Calculated properties

## tetragonal YC₂ (space group I4/mmm, No. 139), Se at the C position (SeC), 1 in 16
r²SCAN results
substitution energy: 1.5 eV

## Al5P4Sb (space group I-4), neutral Sb vacancy, 40-atom cell, from the pure elements
rMS-RPBEl results
remark: doubtful: it includes the strain energy of another functional's geometry
formation energy E_f: 3.4 eV

## ordered PbSe₀.₇₅Te₀.₂₅ (space group Cmmm, No. 65)
HSE06 results
theoretical max. energy gap near EF: 0.661 eV
theoretical HOMO-LUMO energy gap ΔEHL: 0.661 eV

## Ni₂La₂O₅ (space group P4₂/m, No. 84)
LDA+U results
atomic volume: 12 Å³ per atom

## AgPdPtB (space group R3m, No. 160), (112̄0) slab, 9.2 Å film
PBEsol results
N(E) within ~0.2 eV of EF: 0.300 states/eV per atom

## Al₄Ti₂Sc (space group I4/mmm, No. 139), neutral Ti-site vacancy (VTi), 28-atom cell
PBEsol results
N(E) within ~0.4 eV of EF: 0.886 states/eV per atom

## Al₄Zr₈CN₃ (space group P3̄m1, No. 164), F at the N position (FN) (site 2 of 2), 1 in 9
HSE06 results
N(E) within ~0.4 eV of EF: 0.328 states/eV per atom

## NiCo₂Rb₂S₄ (space group Fmmm, No. 69), neutral antisite Ni on the Co sublattice (NiCo), 36-atom cell, from the pure elements
HSE06 results
remark: doubtful: it includes the strain energy of another functional's geometry
formation energy E_f: -0.2 eV

## BiLiNa₂O₄ (space group Fmmm, No. 69)
WC results
remark: doubtful: it includes the strain energy of another functional's geometry
mixing energy relative to Li₃BiO₄ and Na₃BiO₄ in the I4/mmm structure: 18.88 meV atom⁻¹

## Pt₅Ti₅Ge₂Si₃ (space group Imm2, No. 44), Hf at the Ti position (HfTi) (site 1 of 3), 20% Hf
HSE06 results
a-axis lattice constant: 4.189 Å
unit cell dimension b: 20.93 Å
unit-cell edge length c: 5.933 Å
mean dopant–neighbour distance over the 4 closest atoms: 2.614 Å
relative change in volume per atom: 2.324 %

## Al₃Ru₂ (space group I4/mmm, No. 139), Li at the Ru position (LiRu), 5.56% Li
LDA results
N(E) within ~0.4 eV of EF: 0.320 states/eV per atom

## IrV₂C (space group R3m, No. 160), (112̄0) slab, 7.1 Å film
SevenNet-0 (machine-learned potential) results
γ_surf: 2.8 J m⁻²